First-principles data

crystal	space group	theory	result
ZnSc8Hf6N15	#12	r2SCAN	bulk elastic modulus 235 GPa
SrZr2N3	#164	r2SCAN+rVV10, from the optical spectrum	free-carrier plasma frequency ωp 4.40 eV